| Crystal | Case | Functional | Remark | Isotropic ⁹¹Zr hyperfine coupling a [MHz] |
|---|---|---|---|---|
| baddeleyite (ZrO2) | Li_{Zr} center, charge -2, spin 1/2, about C1 symmetry, nucleus: Zr with 7 O at 2.05 to 2.27 Å, 4.77 Å from the atom with the most spin | PBEsol on HSE06 geometries | this charge is never the stable one; the isotropic part is numerically unsure by about 3 MHz; the isotropic part lacks core polarization | -0.21 |